Simulation summary

According to ωB97M-V//ωB97X-D3(BJ), the gas-phase dissociation CF3CHF⁺ → C2HF3⁺ + F (parent molecule: 1,2,2,2-tetrafluoroethyl radical) (remark: not checked against measurements) has a dissociation energy (T = 0 K) of 3.17 eV.
At the ωB97M-V//ωB97X-D3(BJ) level, the gas-phase dissociation GeHFCl⁻ → GeFCl⁻ + H (remark: not checked against measurements) shows a dissociation energy (T = 0 K) of 2.88 eV.
According to ωB97M-V//ωB97X-D3(BJ), the gas-phase dissociation SnMe(OH)3⁻ → SnMe(OH)2⁻ + OH (remark: not checked against measurements) has a dissociation energy (T = 0 K) of 2.07 eV.
According to ωB97M-V//ωB97X-D3(BJ), the gas-phase dissociation nHexNH2⁺ → CH3CH2CH2CH2CH2CH2 + NH2⁺ (parent molecule: hexylamine) (remark: not checked against measurements) has a dissociation energy (T = 0 K) of 6.22 eV.
At the ωB97M-V//ωB97X-D3(BJ) level, the gas-phase dissociation SiFBrI⁻ → SiBrI⁻ + F (remark: not checked against measurements) shows a dissociation energy (T = 0 K) of 6.18 eV.
According to ωB97M-V//ωB97X-D3(BJ), the gas-phase dissociation SnMe2Et⁺ → SnMe2⁺ + C2H5 (remark: not checked against measurements) has a dissociation energy (T = 0 K) of 2.90 eV.
At the ωB97M-V//ωB97X-D3(BJ) level, the gas-phase reaction TiCl3(NSi2H6)⁻ → TiCl2(NSi2H6)⁻ + Cl (remark: not checked against measurements) shows a dissociation energy (T = 0 K) of 4.70 eV.
According to ωB97M-V//ωB97X-D3(BJ), the gas-phase H-loss channel [Ga(O)H]⁺ → [GaO]⁺ + H (remark: not checked against measurements; unsure, as CCSD(T) disagrees) has a dissociation energy (T = 0 K) of 3.01 eV.